Simulation summary

We ran r2SCAN meta-GGA on Sr2AlNbO6 in Fm-3m and found that its mean phonon frequency (Sr) is 132 cm-1, its mean phonon frequency (Al) is 406 cm-1, its mean phonon frequency (Nb) is 273 cm-1 and its mean phonon frequency (O) is 428 cm-1.